Simulation summary

1. IrNbSr (space group P4/nmm, no. 129), Zr substitutional on Nb (Zr$_\text{Nb}$), 1 in 8: HSE06 substitution energy -0.56 eV
2. kesterite ZnCu$_{2}$GeS$_{4}$ (space group I$\bar{4}$, no. 82), Pb substitutional on Cu (Pb$_\text{Cu}$) (site 1 of 2), 1 in 8: HSE06 (remark: doubtful: it includes the strain energy of another functional's geometry) substitution energy 2.97 eV
3. Al$_{3}$Cu$_{2}$NiZr$_{3}$ (space group P31m, no. 157), Zn substitutional on Cu (Zn$_\text{Cu}$), 1 in 6: PBEsol substitution energy -0.14 eV
4. Ta2Nb5 (space group C2/m), Mo substituting for Nb (next to 9 Nb and 5 Ta), 1 in 20: PBEsol substitution energy -0.22 eV
5. ordered AgGe$_{0.5}$Si$_{0.5}$Te$_{2}$ (space group Fmm2, no. 42), Au substitutional on Ge (Au$_\text{Ge}$), 1 in 4: MS1 (remark: doubtful: it includes the strain energy of another functional's geometry) substitution energy -0.24 eV
6. TiWNb2Si4 (space group Pmm2), tantalum on the tungsten site, 1 in every 4 substituted: HSE06 (remark: doubtful: the cell isn't fully relaxed) substitution energy -0.74 eV
7. NaSe (space group P6$_{3}$/mmc, no. 194), Sb substitutional on Se (Sb$_\text{Se}$), 1 in 16: PBEsol substitution energy 1.55 eV
8. CN (space group Pnnm, no. 58), Ni substitutional on N (Ni$_\text{N}$), 1 in 24: r2SCAN substitution energy 4.05 eV